Task: estimate the r2SCAN result for WMoRhCo5 (Amm2).
Answer: net magnetization 0.40 Bohr magnetons per atom